First-principles data

We ran r²SCAN on cubic Zr4Os2C (Fd-3m, #227) and found that its field gradient Vzz (Os) is -6.93 ×10²¹ V/m², its field gradient's asymmetry (Os) is 0.00, its quadrupole coupling size (Os) is 144 MHz and its highest NQR line (Os) is 72.0 MHz. When Bi2Se3O10(11-1) [C2/c] on AgAlTe2(110) [I-42d] is calculated with r2SCAN+rVV10 with HSE06 band edges (remark: this method missed its lab check), the conduction offset (film less substrate) is -1.01 eV. We ran HSE on TlCaFe2Br8 (P1) and found that its computed least direct gap is 1.55 eV and its computed band gap with spin-orbit coupling is 1.52 eV. When Ti2Te3 (P21/m) is calculated with r²SCAN, the spin wave stiffness is 270 meV Å² and the exchange stiffness is 1.7 pJ/m. When the 193Ir Mössbauer resonance in tetragonal NiRhIrPt (P4mm, #99) is calculated with r²SCAN, the quadrupole splitting (Ir) is 0.45 mm/s, the field gradient Vzz (Ir) is 2.93 ×10²¹ V/m² and the field gradient's asymmetry (Ir) is 0.00. We ran r²SCAN on the 197Au Mössbauer resonance in orthorhombic La3RuAu (Pnma, #62) and found that its quadrupole splitting (Au) is -2.50 mm/s, its field gradient Vzz (Au) is -22.5 ×10²¹ V/m² and its field gradient's asymmetry (Au) is 0.53. When N at the P position in skutterudite IrP3 is calculated with HSE, the transition level above valence band (0/-1) is 0.19 eV, the transition level below conduction band (0/-1) is 0.53 eV, the transition level above valence band (-1/-2) is 0.47 eV and the transition level below conduction band (-1/-2) is 0.25 eV. When Bi2Te3-type In2Te3 (R-3m, #166) is calculated with r2SCAN + spin-orbit coupling (remark: The undoped crystal's own electrons and holes change the coefficient by 10 μV/K or more up to 10²¹ per cm³ at 300 K, up to 10²¹ at 600 K and up to 10²¹ at 900 K, and the second set's often at heavier doping and lower temperature too. Those values hang on the overlap, and on giving electrons and holes the same relaxation time. r2SCAN can close a real gap. HSE06 gives these bands no gap), the undoped Seebeck coefficient with scattering by density of states (300 K) is 4 μV/K. We ran HSE on Cl at the O position in cubic Ba4O3 (P-43m, #215) and found that its transition level above valence band (+1/0) is 0.10 eV, its transition level below conduction band (+1/0) is 0.35 eV, its transition level above valence band (0/-1) is 0.34 eV and its transition level below conduction band (0/-1) is 0.11 eV. When orthorhombic V3Ru3Ir2 (Pmmm, #47) is calculated with r²SCAN, the field gradient Vzz (Ir) is -6.05 ×10²¹ V/m², the field gradient's asymmetry (Ir) is 0.68, the quadrupole coupling size (Ir) is 119 MHz and the highest NQR line (Ir) is 64.1 MHz. We ran r²SCAN on orthorhombic NbFeRuIr (Pmmm, #47) and found that its field gradient's asymmetry (Nb) is 0.01. When interstitial O in rhombohedral Y6WO12 (R-3, #148) (optimal growth conditions for forming the defect) is calculated with r2SCAN with HSE06 band edges, the formation energy with Fermi level at valence band top (charge +2) is 0.64 eV. When GaAl(PO4)2 (C2) (at 300 K) is calculated with r²SCAN, the lattice thermal conductivity within one 100 nm grain (a) is 3.4 W/(m K), the lattice thermal conductivity within one 100 nm grain (b) is 3.5 W/(m K) and the lattice thermal conductivity within one 100 nm grain (c) is 4.9 W/(m K). We ran r2SCAN + spin-orbit coupling on tetragonal Mn5FeCo4 (P4/mmm, #123) and found that its orbital moments (spins along a, Fe) is 0.056 μB. When monoclinic Li4RhSnO6 (C2, #5) is calculated with r2SCAN shifted to the HSE06 gap, the direct absorption at 589 nm is 23 per μm. We ran r2SCAN + spin-orbit coupling on tetragonal ZrOTe (P4/nmm, #129) (remark: The undoped crystal's own electrons and holes change the coefficient by 10 μV/K or more up to 10¹⁸ per cm³ at 600 K and up to 10¹⁹ at 900 K, and the second set's often at heavier doping and lower temperature too. Those values hang on the gap, and on giving electrons and holes the same relaxation time. r2SCAN usually makes a gap too narrow. HSE06 gives these bands a gap of 1.04 eV) and found that its undoped Seebeck coefficient (300 K) is 436 μV/K.